Computed values

formula & space group & case & functional & result & experiment \\
\hline
NaAuSi & Imm2, no. 44 & - & PBEsol with the coupling to phonons & γ 2.40 mJ/(mol K²) & - \\
Li2PtGa & P42/mmc, no. 131 & - & DFT-r2SCAN & formation energy from the elements -0.69 eV atom⁻¹ & - \\
PtRhSeBr5 & P-1, no. 2 & - & r2SCAN+rVV10 & largest principal effective mass of holes 4.01 m₀; VB1–VB2 splitting at the VBM 0.28 eV; closest approach in energy of the next band to the lowest conduction band in the vicinity of the CBM 0.16 eV; minimum splitting between the top two valence bands near the VBM 0.08 eV; electron mass m_n* along the lightest direction parallel to the layers 0.64 m₀; intralayer anisotropy factor of m_e* (largest/smallest) 10.7 & - \\
TaRh2B2 & Imm2, no. 44 & - & DFT-r2SCAN & atomic volume 11.2 Å^3/atom & - \\
RbLaSe2 & R-3m & - & DD-r2SCANH with spin-orbit coupling & E_g^dir − E_g (DD-r2SCANH) 0.39 eV & - \\
Cs2Cd6As5 & I4/mmm & pair: As Cd & a learned potential & lowest antisite-pair formation energy from a machine-learning interatomic potential 0.17 eV; ML-potential energy of the most stable other small-cell ordering relative to this one 95 meV/atom & - \\
BaAg2Bi2 & I4/mmm & - & DFT-r2SCAN & mass density 8.62 g/cm^3; signed distance to the hull of all other phases (positive above) 20 meV/atom; cohesive energy of the solid 2.93 eV atom⁻¹; D(E_F) 0.26 per eV per atom & - \\
rhombohedral double perovskite Ba2BiSbO6 & - & - & DFT-r2SCAN & m_e* 0.38 m₀ & - \\
KNaBe2F6 & P-1 & - & r2SCAN+rVV10 & total (electronic + ionic) dielectric constant 4.0 & - \\
MoIr & P4/mmm, no. 123 & - & DFT-r2SCAN & formation energy from the elements -0.32 eV atom⁻¹ & - \\
TcSiP & C2/m & - & PET-OMAD, Reuss's bound at 300 K (on a structure that the potential relaxed and DFT didn't) & MLIP-predicted bulk modulus (Reuss average) at 300 K 176 GPa & - \\
AgI & P3m1, no. 156 & - & r2SCAN+rVV10 & calculated bandgap energy 1.57 eV & AgI (phase not stated): band gap = 2.82 eV \\
LiSrBiTe & P4/nmm, no. 129 & - & r2SCAN+rVV10 & photon-energy span of the optically clear window above the lowest-lying plasmon mode 0.21 eV; width of the spectral range with hyperbolic behavior 1.75 eV; chroma C* 33; CIELAB L* 58; redness (a*) 30; CIE 1976 colour parameter b* 12 & - \\
NaCaYF6 & P3, no. 143 & - & G0W0 with spin-orbit coupling & calculated bandgap energy 12.13 eV & - \\
RbPt2S3 & R-3m, no. 166 & - & DFT-r2SCAN & magnetic moment 0.00 Bohr magnetons per atom & - \\
BiSbSeS2 & R3m & - & r2SCAN+rVV10 & formation energy from the elements -0.32 eV atom⁻¹ & - \\